HLE17 run on RbKAgSb (Ama2, No. 40) finished: hole mass (harmonic mean over directions) = 2.244 m_e
HSE06 run on Ba4Cd2BiAs3 (Cm, No. 8) finished: hole mass (harmonic mean over directions) = 0.270 m_e, energy of mixing from Ba2CdBi2 and Ba2CdAs2 in the Cmc21 structure = 7.661 meV/atom
MS-PBEl run on Ga2AlB2Sb5 (Cm) (remark: doubtful: the gap is so narrow that the bands may be inverted) finished: hole mass (harmonic mean over directions) = 0.247 m_e
HSE06 run on CdIn2SnAs4 (I-42m) finished: hole mass (harmonic mean over directions) = 0.057 m_e
PBEsol run on CdMg3STe3 (R3m, No. 160) finished: hole mass (harmonic mean over directions) = 0.372 m_e, shear modulus (Hill average) = 13.30 GPa, Young's modulus (Hill average) = 36.05 GPa, elastic constant C11 = 64.78 GPa, elastic constant C12 = 34.40 GPa
LDA run on AgAlSnTeS3 (P1) finished: hole mass (harmonic mean over directions) = 1.034 m_e
PBEsol run on RbInO2 (R-3m, No. 166) (remark: doubtful) finished: hole mass (harmonic mean over directions) = 1.315 m_e
r2SCAN+rVV10 run on WMo2STe5 (Cm) finished: hole mass (harmonic mean over directions) = 1.282 m_e, highest zone-centre vibration of the computed cell = 362.4 cm⁻¹
r2SCAN run on BeZn2S3 (P3m1) finished: hole mass (harmonic mean over directions) = 0.463 m_e
PBEsol run on K3H2F (I4/mmm) finished: hole mass (harmonic mean over directions) = 1.345 m_e, shear modulus (Hill average) = 13.18 GPa, Young's modulus (Hill average) = 32.19 GPa, elastic constant C11 = 36.12 GPa, elastic constant C12 = 13.31 GPa
r2SCAN run on Ag2CuAsO4 (P1, No. 1) finished: hole mass (harmonic mean over directions) = 2.871 m_e
r2SCAN+D3(BJ) run on HfZrSnS6 (Cm) finished: hole mass (harmonic mean over directions) = 0.915 m_e, highest zone-centre vibration of the computed cell = 340.9 cm⁻¹, energy of mixing from Hf2SnS6 and Zr2SnS6 in the C2/m structure = 0.225 meV/atom
PBEsol run on CsNaCdTe2 (I-4m2) finished: hole mass (harmonic mean over directions) = 0.338 m_e, shear modulus (Hill average) = 10.33 GPa, Young's modulus (Hill average) = 26.06 GPa, elastic constant C11 = 38.36 GPa, elastic constant C12 = 10.31 GPa
r2SCAN run on CsPdO6I (P312, No. 149) (remark: doubtful) finished: hole mass (harmonic mean over directions) = 4.114 m_e
r2SCAN run on In2Ga4P3As3 (P3m1) finished: hole mass (harmonic mean over directions) = 0.195 m_e
MGGAC run on BaMgTe2 (R3m) finished: hole mass (harmonic mean over directions) = 0.391 m_e